r²SCAN gives an O atom (bonded to 1 In, 1 Ga and 1 Zn; 3.27 Å from the defect) (the lower in shift of 2 such) at an O vacancy (charge 0; the missing O was bonded to 1 In, 1 Ga and 2 Zn; nearest metals Zn at 1.4 Å, Zn at 1.7 Å, In at 2.3 Å, Ga at 2.7 Å and Ga at 3.1 Å) in amorphous InGaZnO4 (cooled at 3 K/ps) (remark: not checked against measurements; a learned potential made the glass; includes a lasting rearrangement of the glass; with the core hole its sign may differ) an O 1s binding energy shift without final-state effects, relative to the O average in the defect-free film of -0.60 eV and an O 1s binding energy shift in the initial-state approximation, relative to the same atom without the defect of -0.08 eV.